MgO, complex of a substitutional Li impurity at the Mg site and an O vacancy, charge 0, spin 1/2, about C4v symmetry, nucleus: O with 6 Mg at 2.09 to 2.13 Å, 3.67 Å from the atom with the most spin, mean of 4 alike by DFT-HSE06 -> atomic p spin population ρ$_{p}$ (PAW sphere) 0.013 electrons
monoclinic HfO$_{2}$, complex of a substitutional Si impurity at the Hf site and an interstitial Li atom, charge 0, spin 1/2, about C1 symmetry, nucleus: O with 1 Si at 1.67 Å and 2 Hf at 2.14 to 2.15 Å, 1.67 Å from the atom with the most spin by DFT-HSE06 (remark: this charge is never the stable one) -> atomic p spin population ρ$_{p}$ (PAW sphere) 0.038 electrons
Si$_{2}$N$_{2}$O [Cmc2$_{1}$, #36], complex of a substitutional Al impurity at the Si site and a substitutional B impurity at the Si site, charge -1, spin 1/2, about C1 symmetry, nucleus: N with 3 Si at 1.72 to 1.74 Å, 2.85 Å from the atom with the most spin by DFT-HSE06 -> atomic p spin population ρ$_{p}$ (PAW sphere) 0.019 electrons
ordered Hf$_{0.5}$Zr$_{0.5}$O$_{2}$ [Pc, #7], complex of a substitutional F impurity at the O site and a substitutional Ga impurity at the Hf site, polar orthorhombic phase, Hf and Zr in alternate (001) planes, charge -1, spin 1/2, on the O site with 2 Hf and 1 Zr at a mean 2.11 Å, about C1 symmetry, nucleus: O with 1 Ga at 1.97 Å, 1 Hf at 2.09 Å and 1 Zr at 2.10 Å, 1.97 Å from the atom with the most spin by DFT-HSE06 (remark: this charge is never the stable one) -> atomic p spin population ρ$_{p}$ (PAW sphere) 0.058 electrons
beta-Ga$_{2}$O$_{3}$ [C2/m, #12], complex of a substitutional Zn impurity at the Ga site and an O vacancy, charge 0, spin 1/2, on the O site with 3 Ga at a mean 1.91 Å and the Ga site with 6 O at a mean 2.00 Å, about C1 symmetry, nucleus: O with 3 Ga at 1.84 to 1.95 Å, 1.85 Å from the atom with the most spin by DFT-HSE06 (remark: this charge is never the stable one) -> atomic p spin population ρ$_{p}$ (PAW sphere) 0.049 electrons
alpha-quartz SiO2 [P3221], Zr on Si's site next to Zr on Si's site, charge -1, spin 1/2, about C1 symmetry, nucleus: O with 1 Si at 1.59 Å and 1 Zr at 1.97 Å, 1.97 Å from the atom with the most spin by DFT-HSE06 (remark: a lower, rearranged state exists) -> atomic p spin population ρ$_{p}$ (PAW sphere) 0.007 electrons
monoclinic ZrO$_{2}$ [P2$_{1}$/c, #14], complex of a substitutional Ga impurity at the Zr site and an O vacancy, charge 0, spin 1/2, on the O site with 3 Zr at a mean 2.09 Å, about C1 symmetry, nucleus: O with 4 Zr at 2.11 to 2.28 Å, 4.97 Å from the atom with the most spin by DFT-HSE06 (remark: this charge is never the stable one) -> atomic p spin population ρ$_{p}$ (PAW sphere) 0.003 electrons
β-Si$_{3}$N$_{4}$ [P6$_{3}$/m, #176], substitutional Hg impurity at the Si site, charge -1, spin 1/2, about Cs symmetry, nucleus: N with 2 Si at 1.65 to 1.66 Å and 1 Hg at 2.07 Å, 3.39 Å from the atom with the most spin, mean of 2 alike by DFT-HSE06 -> atomic p spin population ρ$_{p}$ (PAW sphere) 0.039 electrons
θ-Al2O3 [C2/m], N on O's site next to a vacancy of Al, charge 0, spin 1, on the Al site with 4 O at a mean 1.77 Å and the O site with 3 Al at a mean 1.83 Å, about Cs symmetry, nucleus: O with 1 N at 1.27 Å and 2 Al at 1.94 to 1.95 Å, 1.27 Å from the atom with the most spin by DFT-HSE06 -> atomic p spin population ρ$_{p}$ (PAW sphere) 0.262 electrons
wurtzite GaN [P63mc], Be on Ga's site next to Zn on Ga's site, charge -1, spin 1/2, about C1 symmetry, nucleus: N with 1 Be at 1.81 Å, 2 Ga at 1.95 to 1.96 Å and 1 Zn at 2.30 Å, with the most spin by DFT-HSE06 -> atomic p spin population ρ$_{p}$ (PAW sphere) 0.451 electrons
ZnO, complex of a substitutional Ag impurity at the Zn site and a Zn vacancy, charge +1, spin 1, about C1 symmetry, nucleus: O with 3 Zn at 2.02 to 2.03 Å, 3.65 Å from the atom with the most spin by DFT-HSE06 (remark: the ground state is unsure) -> atomic p spin population ρ$_{p}$ (PAW sphere) 0.673 electrons
HfSiO$_{4}$ [I4$_{1}$/amd, #141], complex of a substitutional Ti impurity at the Hf site and a Si vacancy, charge -3, spin 1/2, about Cs symmetry, nucleus: O with 1 Si at 1.62 Å and 2 Hf at 2.26 to 2.27 Å, 2.21 Å from the atom with the most spin by DFT-HSE06 -> atomic p spin population ρ$_{p}$ (PAW sphere) 0.070 electrons
cubic Y$_{2}$O$_{3}$, substitutional Bi impurity at the Y site, charge -1, spin 1/2, on the Y site with 6 O at a mean 2.28 Å, about C3 symmetry, nucleus: O with 3 Y at 2.19 to 2.28 Å, 2.61 Å from the atom with the most spin, mean of 3 alike by DFT-HSE06 (remark: this charge is never the stable one) -> atomic p spin population ρ$_{p}$ (PAW sphere) 0.026 electrons
tetragonal SrTiO$_{3}$ [I4/mcm, #140], substitutional W impurity at the Ti site, charge +1, spin 1/2, about C1 symmetry, nucleus: O with 1 Ti at 1.95 Å, 1 W at 1.97 Å and 2 Sr at 2.74 to 2.76 Å, 1.97 Å from the atom with the most spin by DFT-HSE06 (remark: some of the distortion may be the host's own) -> atomic p spin population ρ$_{p}$ (PAW sphere) -0.004 electrons
AlN, complex of a substitutional Hf impurity at the Al site and an interstitial H atom, charge +1, spin 1/2, about Cs symmetry, nucleus: N with 3 Al at 1.90 to 1.92 Å and 1 Hf at 2.06 Å, 2.19 Å from the atom with the most spin by DFT-HSE06 (remark: this charge is never the stable one) -> atomic p spin population ρ$_{p}$ (PAW sphere) 0.037 electrons
rutile GeO$_{2}$, substitutional Sc impurity at the Ge site, charge 0, spin 1/2, about Cs symmetry, nucleus: O with 3 Ge at 1.87 to 1.92 Å, 2.55 Å from the atom with the most spin, mean of 2 alike by DFT-HSE06 -> atomic p spin population ρ$_{p}$ (PAW sphere) 0.030 electrons
hexagonal La2O3 [P-3m1], F on O's site next to Ge on La's site, charge +1, spin 1/2, on the O site with 6 La at a mean 2.73 Å, about Cs symmetry, nucleus: O with 1 Ge at 1.93 Å and 3 La at 2.50 to 2.58 Å, 1.93 Å from the atom with the most spin, mean of 2 alike by DFT-HSE06 (remark: this charge is never the stable one) -> atomic p spin population ρ$_{p}$ (PAW sphere) 0.103 electrons
h-BN [P63/mmc], Be on B's site next to N on B's site, at the measured lattice, charge 0, spin 1/2, about Cs symmetry, nucleus: Be with 3 N at 1.53 to 1.59 Å, part of the defect, 2.55 Å from the atom with the most spin by DFT-HSE06 -> atomic p spin population ρ$_{p}$ (PAW sphere) 0.001 electrons
bixbyite In$_{2}$O$_{3}$ [Ia-3, #206], complex of a substitutional W impurity at the In site and an In vacancy, charge +1, spin 1/2, on the In site with 6 O at a mean 2.18 Å and the In site with 6 O at a mean 2.19 Å, about C1 symmetry, nucleus: O with 3 In at 2.16 to 2.30 Å, with the most spin by DFT-HSE06 (remark: this charge is never the stable one) -> atomic p spin population ρ$_{p}$ (PAW sphere) 0.704 electrons